DFT results

According to HSE, Ta substituting for Cr in K2MgH4Cr2O10 in P-1 (1 in 6) has an energy of substitution of -1.65 eV.

At the HSE level, Cu incorporated on the Pd sublattice in Zn2PdTi in F-43m (sublattice concentration 1/8) (remark: doubtful) shows an energy of substitution of 1.22 eV.

At the GGA-PBEsol level, Si incorporated on the Al sublattice in low-cristobalite AlPO4 in C2221 (sublattice concentration 1/4) shows an energy of substitution of 4.52 eV.

At the MS-PBEl level, Cs incorporated on the Rb sublattice in AgRbC2 in P4/mmm (sublattice concentration 1/8) (remark: doubtful: it includes the strain energy of another functional's geometry) shows an energy of substitution of 0.01 eV.